Simulation summary

According to HSE06 on r2SCAN geometries, a Zn atom (neighbours O at 1.94, 1.96 and 2.01 Å; H at 1.62 Å; nearest metal Zn at 2.99 Å; 1.62 Å from the defect) at interstitial H (charge -1; as H on metal; nearest metals Zn at 1.6 Å, Zn at 1.8 Å, Ga at 2.6 Å, Zn at 2.7 Å and In at 3.2 Å) in am-InGaZnO₄ (remark: such values missed their lab check; a learned potential made the glass; usually not the lowest form at this charge) has a ⁶⁷Zn quadrupolar coupling constant C_Q of 19.8 MHz and an asymmetry parameter η of the electric field gradient tensor of 0.54.
At the HSE06 on r2SCAN geometries level, a Zn atom (bonded to 4 O; 3.56 Å from the defect) at an O vacancy holding two H (charge +2; as one H on metal and a hydroxyl; the missing O was bonded to 3 Ga; nearest metals Ga at 1.8 Å, Ga at 1.9 Å, Ga at 2.2 Å, Ga at 3.4 Å and Ga at 3.7 Å) in amorphous gallium zinc oxide with an atomic Ga:Zn ratio of 5:1 (remark: such values missed their lab check; a learned potential made the glass) shows a ⁶⁷Zn quadrupolar coupling constant C_Q of 32.4 MHz.